{"formula": "CN₃Ti₄", "sg": "#221", "xc": "BLYP", "volume [A^3/atom]": 10}
{"formula": "Co₃IrSi₄", "sg": "#146", "xc": "DFT (PBE)", "formation energy per atom [eV/atom]": -0.6}
{"formula": "ordered In₀.₅Al₀.₅As₀.₅Sb₀.₅", "sg": "#115", "xc": "WC", "calculated energy band gap [eV]": 0.0}
{"formula": "HfS₄V", "case": "2D sheet, uniaxial strain of -1.6% in the sheet plane, transverse to the shortest primitive vector", "xc": "DFT-LDA", "work function Φ [eV]": 5.9}
{"formula": "SrRuO3", "sg": "Cmcm", "xc": "DFT-LDA", "density of states N(E) averaged over approximately EF ± 0.2 eV [states/eV per atom]": 0.635}
{"formula": "bismuth trisulfide", "case": "2D sheet", "xc": "PBE0@PBE", "electron affinity [eV]": 4.8}
{"formula": "NbS₂Se₆W₃", "sg": "#156", "case": "+3.6% isotropic strain within the (0001) plane", "xc": "GFN1-xTB (tight binding)", "density of states N(E) averaged over approximately EF ± 0.4 eV [states/eV per atom]": 0.319, "E(ε) − E(0) [meV per atom]": 25.48, "avg. in-plane stress (+ = tension) [GPa]": 5.950}
{"formula": "6H-cadmium(II) iodide", "sg": "#164", "case": "-1.5% isotropic strain within the (0001) plane", "xc": "PET-OMAD-S+D3(BJ) (machine-learned potential)", "remark": "without LO-TO splitting", "maximum zone-center phonon frequency (no LO-TO splitting) [cm⁻¹]": 158}